DFT results

When Ti7AlO12 [P1] is calculated with DFT (PBEsol) (remark: doubtful), the energy of mixing from Al2O3 and Ti2O3 in the Pbcn structure is 23.15 meV/atom.